Within r2SCAN + transition-state theory with r2SCAN vibrations, V_Si on Si-terminated C40-NbSi₂(10-11) (surface atoms displaced to the lowest-energy structure found in the as-cut cell) (remark: this method missed its lab check on pure metals' adatoms; its lowest form is 2 × Si vacancy plus Si adatom; a lower path may exist; this form of the face wouldn't be stable in equilibrium) is found to have a log10 D of the defect itself, not weighted by its concentration, in cm²/s at 300 °C across [010] of -11.2, a log₁₀ δD (surface mass transport, cm³/s, 100 °C, across [010], stoichiometric) of -29.0, a log₁₀ δD (surface mass transport, cm³/s, 300 °C, across [010], stoichiometric) of -22.0 and a log₁₀ δD (surface mass transport, cm³/s, 400 °C, across [010], stoichiometric) of -20.0.
the Si adatom on the WSi₂(112) surface terminated by Si atoms (bulk space group C11b) (surface atoms displaced to the lowest-energy structure found in the as-cut cell) was studied in PBEsol + transition-state theory with r2SCAN vibrations (remark: the same calculation in r2SCAN missed its lab check on pure metals' adatoms; this form of the face wouldn't be stable in equilibrium), where its log10 of the surface-defect hopping diffusivity in cm²/s at 300 °C, parallel to [11-1] equals -10.1.
the Si adatom on Mo/Si-terminated C11b MoSi2(110) (ideal cut) was studied in PBEsol + transition-state theory with r2SCAN vibrations (remark: the same calculation in r2SCAN missed its lab check on pure metals' adatoms; this ideal face wouldn't be stable in equilibrium), where its log10 D of the defect itself, not weighted by its concentration, in cm²/s at 300 °C across [-110] equals -7.7.
the Si adatom on Si-terminated C49 ZrSi2(130) (ideal cut, lowest-energy termination) was studied in PBEsol + transition-state theory with r2SCAN vibrations (remark: the same calculation in r2SCAN missed its lab check on pure metals' adatoms; a lower path may exist; this ideal face wouldn't be stable in equilibrium), where its log10 D of the defect itself, not weighted by its concentration, in cm²/s at 300 °C across [001] equals -9.9.